Simulation summary

KBaInBr4 in I212121 / r2SCAN+rVV10 / change of the mean refractive index with pressure 31.47 10⁻³ per GPa / largest stress-optic coefficient 18 per TPa / largest acousto-optic figure of merit for longitudinal sound 36.64 10⁻¹⁵ s³/kg / largest Brillouin figure n⁷p²/ρv 530.1 10⁻⁹ m² s/kg
Ca4PH3I2 in R-3m / DFT (r2SCAN) / change of the mean refractive index with pressure 18.89 10⁻³ per GPa / largest stress-optic coefficient 6.73 per TPa / largest acousto-optic figure of merit for longitudinal sound 10.24 10⁻¹⁵ s³/kg / largest Brillouin figure n⁷p²/ρv 423.8 10⁻⁹ m² s/kg
CsIO3 in R3m / DFT (r2SCAN) / change of the mean refractive index with pressure 42.62 10⁻³ per GPa / largest stress-optic coefficient 50.1 per TPa / largest acousto-optic figure of merit for longitudinal sound 76.3 10⁻¹⁵ s³/kg
Tl2TiO3 in Pnma / r2SCAN+rVV10 / change of the mean refractive index with pressure 43.64 10⁻³ per GPa / largest stress-optic coefficient 25.97 per TPa / largest acousto-optic figure of merit for longitudinal sound 112.47 10⁻¹⁵ s³/kg / largest Brillouin figure n⁷p²/ρv 1866 10⁻⁹ m² s/kg
BaPbF6 in C2/m / r2SCAN+rVV10 / change of the mean refractive index with pressure 11.24 10⁻³ per GPa / largest stress-optic coefficient 12.4 per TPa / largest acousto-optic figure of merit for longitudinal sound 11.01 10⁻¹⁵ s³/kg / largest Brillouin figure n⁷p²/ρv 109.5 10⁻⁹ m² s/kg
Ba(SH)(SeH) in P-1 / r2SCAN+rVV10 / change of the mean refractive index with pressure 36.94 10⁻³ per GPa / largest acousto-optic figure of merit for longitudinal sound 69.86 10⁻¹⁵ s³/kg / largest Brillouin figure n⁷p²/ρv 887 10⁻⁹ m² s/kg
AcSb2O4I in Amm2 / r2SCAN+rVV10 / change of the mean refractive index with pressure 58.17 10⁻³ per GPa / largest stress-optic coefficient 57.37 per TPa / largest acousto-optic figure of merit for longitudinal sound 182.4 10⁻¹⁵ s³/kg / largest Brillouin figure n⁷p²/ρv 2746 10⁻⁹ m² s/kg
beta-NaBH4 in P42/nmc / r2SCAN+rVV10 / change of the mean refractive index with pressure 15.00 10⁻³ per GPa / largest stress-optic coefficient 3.3 per TPa / largest acousto-optic figure of merit for longitudinal sound 3.10 10⁻¹⁵ s³/kg / largest Brillouin figure n⁷p²/ρv 156.7 10⁻⁹ m² s/kg
Cs2ZnSiTe4 in C2 / DFT (r2SCAN) / change of the mean refractive index with pressure 118.86 10⁻³ per GPa / largest stress-optic coefficient 78.63 per TPa / largest acousto-optic figure of merit for longitudinal sound 491.61 10⁻¹⁵ s³/kg / largest Brillouin figure n⁷p²/ρv 2099.2 10⁻⁹ m² s/kg
BaHgO2 in R-3m / r2SCAN+rVV10 / change of the mean refractive index with pressure 12.52 10⁻³ per GPa / largest acousto-optic figure of merit for longitudinal sound 8.14 10⁻¹⁵ s³/kg / largest Brillouin figure n⁷p²/ρv 235.8 10⁻⁹ m² s/kg
Rb3PdH3 in P4/mmm / r2SCAN+rVV10 / change of the mean refractive index with pressure 30.44 10⁻³ per GPa / largest stress-optic coefficient 89.8 per TPa / largest acousto-optic figure of merit for longitudinal sound 93.06 10⁻¹⁵ s³/kg / largest Brillouin figure n⁷p²/ρv 480.9 10⁻⁹ m² s/kg
Tl3PO4 in P-3 / r2SCAN+rVV10 / change of the mean refractive index with pressure 77.68 10⁻³ per GPa / largest stress-optic coefficient 26.16 per TPa / largest acousto-optic figure of merit for longitudinal sound 228.8 10⁻¹⁵ s³/kg / largest Brillouin figure n⁷p²/ρv 1737.9 10⁻⁹ m² s/kg
perovskite RbCaH3 / r2SCAN+rVV10 / change of the mean refractive index with pressure 10.42 10⁻³ per GPa / largest stress-optic coefficient 2.8 per TPa / largest acousto-optic figure of merit for longitudinal sound 1.59 10⁻¹⁵ s³/kg / largest Brillouin figure n⁷p²/ρv 63.5 10⁻⁹ m² s/kg
Li3Be2I7 in C2 / DFT (r2SCAN) / change of the mean refractive index with pressure 56.84 10⁻³ per GPa / largest stress-optic coefficient 14.36 per TPa / largest acousto-optic figure of merit for longitudinal sound 60.52 10⁻¹⁵ s³/kg / largest Brillouin figure n⁷p²/ρv 521.2 10⁻⁹ m² s/kg
CaHfBr6 in R-3 / r2SCAN+rVV10 / change of the mean refractive index with pressure 35.19 10⁻³ per GPa / largest stress-optic coefficient 6.07 per TPa / largest acousto-optic figure of merit for longitudinal sound 35.7 10⁻¹⁵ s³/kg / largest Brillouin figure n⁷p²/ρv 452.3 10⁻⁹ m² s/kg
ZrO2 in Pca21 / r2SCAN+rVV10 / change of the mean refractive index with pressure 0.38 10⁻³ per GPa / largest stress-optic coefficient 4.8 per TPa / largest acousto-optic figure of merit for longitudinal sound 1.01 10⁻¹⁵ s³/kg / largest Brillouin figure n⁷p²/ρv 144.4 10⁻⁹ m² s/kg
ZrOSe in Pnma / r2SCAN+rVV10 / change of the mean refractive index with pressure 2.35 10⁻³ per GPa / largest stress-optic coefficient 17.77 per TPa / largest acousto-optic figure of merit for longitudinal sound 7.62 10⁻¹⁵ s³/kg / largest Brillouin figure n⁷p²/ρv 523 10⁻⁹ m² s/kg
TlInCl2 in Amm2 / r2SCAN+rVV10 / change of the mean refractive index with pressure 72.90 10⁻³ per GPa / largest acousto-optic figure of merit for longitudinal sound 368.6 10⁻¹⁵ s³/kg / largest Brillouin figure n⁷p²/ρv 4024.1 10⁻⁹ m² s/kg
Ba2PCl in R-3m / DFT (r2SCAN) / change of the mean refractive index with pressure 33.06 10⁻³ per GPa / largest stress-optic coefficient 16.52 per TPa / largest acousto-optic figure of merit for longitudinal sound 70.06 10⁻¹⁵ s³/kg / largest Brillouin figure n⁷p²/ρv 1138.8 10⁻⁹ m² s/kg
BaAl2TeI6 in P1 / r2SCAN+rVV10 / change of the mean refractive index with pressure 95.41 10⁻³ per GPa / largest Brillouin figure n⁷p²/ρv 1284.3 10⁻⁹ m² s/kg
MoO3 in Cc / r2SCAN+rVV10 / change of the mean refractive index with pressure 14.53 10⁻³ per GPa / largest stress-optic coefficient 30.53 per TPa / largest acousto-optic figure of merit for longitudinal sound 28.77 10⁻¹⁵ s³/kg / largest Brillouin figure n⁷p²/ρv 504 10⁻⁹ m² s/kg
RbLuSn2O6 in C2/m / r2SCAN+rVV10 / change of the mean refractive index with pressure 4.06 10⁻³ per GPa / largest stress-optic coefficient 8.4 per TPa / largest acousto-optic figure of merit for longitudinal sound 2.99 10⁻¹⁵ s³/kg / largest Brillouin figure n⁷p²/ρv 68.4 10⁻⁹ m² s/kg
Ba2ZnF6 in I4/mmm / r2SCAN+rVV10 / change of the mean refractive index with pressure 4.96 10⁻³ per GPa / largest stress-optic coefficient 1.3 per TPa / largest acousto-optic figure of merit for longitudinal sound 1.83 10⁻¹⁵ s³/kg / largest Brillouin figure n⁷p²/ρv 44.2 10⁻⁹ m² s/kg
LaPS4 in Pnnm / r2SCAN+rVV10 / change of the mean refractive index with pressure 35.91 10⁻³ per GPa / largest stress-optic coefficient 17.17 per TPa / largest acousto-optic figure of merit for longitudinal sound 69.26 10⁻¹⁵ s³/kg / largest Brillouin figure n⁷p²/ρv 1482 10⁻⁹ m² s/kg
ferroelastic Pb3(PO4)2 / r2SCAN+rVV10 / change of the mean refractive index with pressure 19.23 10⁻³ per GPa / largest stress-optic coefficient 20.6 per TPa / largest acousto-optic figure of merit for longitudinal sound 30.35 10⁻¹⁵ s³/kg / largest Brillouin figure n⁷p²/ρv 402.5 10⁻⁹ m² s/kg
NaBiO2 in C2/c / r2SCAN+rVV10 / change of the mean refractive index with pressure 27.51 10⁻³ per GPa / largest stress-optic coefficient 29.89 per TPa / largest acousto-optic figure of merit for longitudinal sound 64.63 10⁻¹⁵ s³/kg / largest Brillouin figure n⁷p²/ρv 1513 10⁻⁹ m² s/kg
BaAl2Te4 in P4/nbm / r2SCAN+rVV10 / change of the mean refractive index with pressure 47.79 10⁻³ per GPa / largest stress-optic coefficient 30.27 per TPa / largest acousto-optic figure of merit for longitudinal sound 78 10⁻¹⁵ s³/kg / largest Brillouin figure n⁷p²/ρv 1611.5 10⁻⁹ m² s/kg
Hg3SbS4Cl in P63mc / r2SCAN+rVV10 / change of the mean refractive index with pressure 60.89 10⁻³ per GPa / largest stress-optic coefficient 30.68 per TPa / largest acousto-optic figure of merit for longitudinal sound 497 10⁻¹⁵ s³/kg / largest Brillouin figure n⁷p²/ρv 2628.8 10⁻⁹ m² s/kg